amorphous InGaZnO4, O atom (bonded to 2 Ga and 1 Zn; 3.20 Å from the defect) at an O vacancy (charge 0; the missing O was bonded to 1 Ga and 2 Zn; nearest metals Zn at 1.8 Å, Zn at 2.4 Å, Ga at 3.5 Å, Zn at 3.6 Å and Zn at 3.6 Å)
functional: HSE06 on r2SCAN geometries
remark: such values missed their lab check; a learned potential made the glass; it may ionize in a larger cell; includes a lasting rearrangement of the glass
¹⁷O C_Q: 4.66 MHz